Computed values

When Al1 Ga2 In1 O6 (space group R3) (uniaxial strain ε = +2% along [1-100]) is calculated with PBE0@PBE, the theoretical smallest direct gap is 4.748 eV.